Calculated properties

PBEsol predicts that monoclinic ordered In0.5Ga0.5As (Cm, #8) has an energy per atom referenced to the Cm-ordered phase with 56% unlike pairs of 13.89 meV atom⁻¹.